First-principles data

PBEsol predicts that a neutral Sb interstitial in Au3Sb2 (space group P21/c) (30-atom cell, Sb-rich) (remark: doubtful: the cell, or its vacuum, may be too small for this result) has a formation energy of 0.5 eV.